Compound, Space group, Functional, Result
monoclinic H6N2RbTe, No. 15, r²SCAN+rVV10, minimum nitrogen–hydrogen bond distance d_min 1.02 Å; minimum rubidium–nitrogen bond distance d_min 2.94 Å; minimum hydrogen–tellurium bond distance d_min 3.02 Å
tetragonal B2MgRh2, No. 139, r2SCAN, shortest B–B distance 1.86 Å; minimum rhodium–boron bond distance d_min 2.19 Å; minimum magnesium–rhodium bond distance d_min 2.77 Å
trigonal AgCl6KPu, No. 163, r²SCAN+U, minimum plutonium–chlorine bond distance d_min 2.62 Å; minimum silver–chlorine bond distance d_min 2.75 Å; minimum potassium–chlorine bond distance d_min 3.14 Å
tetragonal AlCdCrS4, No. 91, r2SCAN, minimum aluminum–sulfur bond distance d_min 2.42 Å; minimum chromium–sulfur bond distance d_min 2.43 Å; minimum cadmium–sulfur bond distance d_min 2.49 Å
orthorhombic NiRu3Ti4, No. 47, r2SCAN, minimum titanium–ruthenium bond distance d_min 2.62 Å; minimum titanium–nickel bond distance d_min 2.63 Å
hexagonal Sc5SeSn3, No. 193, r2SCAN, minimum scandium–selenium bond distance d_min 2.68 Å; minimum scandium–tin bond distance d_min 2.99 Å
trigonal Ac3Ga5O14Si, No. 143, r2SCAN, minimum silicon–oxygen bond distance d_min 1.62 Å; minimum gallium–oxygen bond distance d_min 1.81 Å; minimum actinium–oxygen bond distance d_min 2.44 Å
Ni2Cu5Ga, Pbam, r2SCAN, minimum nickel–gallium bond distance d_min 2.45 Å; shortest Cu–Cu distance 2.49 Å
monoclinic Br6IrNa3, No. 14, r²SCAN+rVV10, minimum iridium–bromine bond distance d_min 2.50 Å; minimum sodium–bromine bond distance d_min 2.87 Å
NaGe3As3, Pmc21, r²SCAN+rVV10, minimum germanium–arsenic bond distance d_min 2.42 Å; minimum sodium–germanium bond distance d_min 3.00 Å
hexagonal LaPdRhSn, No. 187, r2SCAN, minimum rhodium–tin bond distance d_min 2.70 Å; minimum palladium–tin bond distance d_min 2.77 Å; minimum lanthanum–rhodium bond distance d_min 2.99 Å; minimum lanthanum–palladium bond distance d_min 3.12 Å
orthorhombic LaO3Rb3, No. 74, r2SCAN, minimum lanthanum–oxygen bond distance d_min 2.26 Å; minimum rubidium–oxygen bond distance d_min 2.72 Å
hexagonal DyPdTl, No. 189, r2SCAN, minimum palladium–thallium bond distance d_min 2.81 Å; minimum dysprosium–palladium bond distance d_min 3.03 Å
tetragonal InPd4Sc5, No. 123, r2SCAN, minimum scandium–palladium bond distance d_min 2.83 Å; minimum scandium–indium bond distance d_min 3.10 Å
monoclinic CoCrNaSe3, No. 11, r2SCAN, minimum cobalt–selenium bond distance d_min 2.36 Å; minimum chromium–selenium bond distance d_min 2.54 Å; minimum sodium–selenium bond distance d_min 2.98 Å
rhombohedral AuBiSn2, No. 160, r²SCAN+rVV10, minimum gold–tin bond distance d_min 2.81 Å; minimum tin–bismuth bond distance d_min 3.15 Å
Cs6BaBr8, R-3, r²SCAN+rVV10, minimum barium–bromine bond distance d_min 3.19 Å; minimum cesium–bromine bond distance d_min 3.59 Å
triclinic AgInCr2O8·2H2O, No. 2, r2SCAN, minimum oxygen–hydrogen bond distance d_min 0.98 Å; minimum chromium–oxygen bond distance d_min 1.60 Å; minimum indium–oxygen bond distance d_min 2.13 Å; minimum silver–oxygen bond distance d_min 2.31 Å
TlNiRhCl6, P312, r²SCAN+U+rVV10, minimum rhodium–chlorine bond distance d_min 2.35 Å; minimum nickel–chlorine bond distance d_min 2.40 Å; minimum thallium–chlorine bond distance d_min 3.13 Å
monoclinic C6H14Mo2N2O8S4Zn, No. 4, r²SCAN+rVV10, minimum zinc–oxygen bond distance d_min 2.01 Å; minimum molybdenum–sulfur bond distance d_min 2.32 Å
cubic Ca3Cl12Cs4Pu, No. 229, r²SCAN+rVV10, minimum calcium–chlorine bond distance d_min 2.65 Å; minimum plutonium–chlorine bond distance d_min 2.78 Å; minimum cesium–chlorine bond distance d_min 3.84 Å
Fr2KCmF6, I4/m, r2SCAN, Cm–F nearest-neighbor distance 2.27 Å; minimum potassium–fluorine bond distance d_min 2.59 Å; minimum francium–fluorine bond distance d_min 3.20 Å
rhombohedral MnTa3Te8, No. 160, r²SCAN+rVV10, minimum manganese–tellurium bond distance d_min 2.68 Å; minimum tantalum–tellurium bond distance d_min 2.80 Å
tetragonal CrGaV, No. 107, r2SCAN, minimum vanadium–chromium bond distance d_min 2.55 Å; minimum chromium–gallium bond distance d_min 2.65 Å